Simulation summary

HSE06 ΔSCF on r²SCAN geometries gives a Zn atom (with a share of the trapped electrons; neighbours O at 2.03, 2.04, 2.09 and 2.26 Å; nearest metal In at 2.64 Å; 1.91 Å from the defect) at an O vacancy (charge 0; the missing O was bonded to 1 In, 1 Ga and 2 Zn; nearest metals In at 1.7 Å, Zn at 1.9 Å, Zn at 2.1 Å, Ga at 2.6 Å and In at 3.3 Å) in glassy InGaZnO4 (remark: not checked against measurements; a learned potential made the glass) a core-level Zn 2p binding-energy shift (relative to its element's mean in the defect-free film) of -0.25 eV.